Calculated properties

When a Hf atom occupying a Ti lattice site in NiScTi (P-62m) (1 in 9) is calculated with r²SCAN+rVV10 (remark: doubtful: it includes the strain energy of another functional's geometry), the ΔE_sub is 0.09 eV.
We ran r²SCAN+SOC on Au9Cu (P2/m) and found that its density of states N(E) averaged over approximately EF ± 0.4 eV is 0.274 states/eV per atom.
When a neutral vacancy on the Sb sublattice (site 4 of 4) in Al2In5Sb7 (P1) (28-atom cell) is calculated with DFT-HSE06, the calculated largest spacing between adjacent energy levels near the Fermi level is 0.207 eV and the calculated energy gap between occupied and unoccupied states is 0.000 eV.
When the (110) surface plane of ordered CoNiGe0.5Si1.5 (Fmm2) (11.0 Å film) is calculated with DFT (LDA) (remark: doubtful), the workfunction is 5.01 eV.
When the (101) surface of La4Sc (I4/mmm) (7.2 Å film) is calculated with DFT-r2SCAN, the surface energy σ is 0.92 J/m^2.
When ordered Cu3Zn0.5Cd0.5Sn2O6 (I4mm) is calculated with r²SCAN+rVV10, the crystal density is 5.932 g/cm³, the mean nearest-neighbour distance is 2.006 Å, the cell parameter a is 5.416 Å, the lattice parameter c is 23.39 Å, the mean separation ⟨d⟩ between cadmium and its 8 closest neighbors is 2.505 Å and the mean separation ⟨d⟩ between zinc and its 8 closest neighbors is 2.363 Å.
We ran DFT-HSE06 on the (11-20) surface plane of In2P2Sr (R-3m) (8.2 Å film) and found that its E_vac − E_CBM is 2.77 eV.
When Nb5PdSe8 (Pm) (far pair) is calculated with DFT-r2SCAN, the cell parameter a is 10.11 Å, the lattice parameter b is 7.086 Å, the lattice parameter c is 10.06 Å and the closest separation of the Pd atom pair is 4.277 Å.
We ran MACE-MPA-0 (machine-learned potential) on a neutral vacancy on the Zn sublattice (site 2 of 2) in Mg3O7Zn4 (Imm2) (28-atom cell, from the pure elements) and found that its ΔEf is 4.76 eV.
We ran HISS on a neutral Ta vacancy (site 3 of 3) in Zr3Ta5C8 (C2/m) (48-atom cell) and found that its density of states N(E) averaged over approximately EF ± 0.4 eV is 0.191 states/eV per atom.
When VW2GeSi5 (I4mm) is calculated with DFT-r2SCAN, the E_form is -0.28 eV per atom.
When PPt3Y (I4mm) is calculated with DFT-HSE06 (remark: doubtful: it includes the strain energy of another functional's geometry), the E_form is -1.19 eV per atom.
When I substituting for Te (3-fold site) in Sn2Ge2Se3Te (Pm) (1 in 4) is calculated with DFT-HSE06 (remark: doubtful: it includes the strain energy of another functional's geometry), the ΔE_sub is 0.67 eV.
We ran DFT (LDA) on AlCu5Pt6 (Cmmm) (remark: doubtful: it includes the strain energy of another functional's geometry) and found that its E_form is -0.31 eV per atom.
We ran DFT-HSE06 on Al4Pd9Pt (P1) (middle pair) (remark: doubtful: it includes the strain energy of another functional's geometry) and found that its E_int of the pair (< 0 for attraction) is 0.024 eV.
We ran DFT (LDA) on the (11-20) surface plane of ordered In0.25Al0.75N (R3m) (6.4 Å film) (remark: doubtful: it includes the strain energy of another functional's geometry) and found that its surface energy σ is 2.00 J/m^2.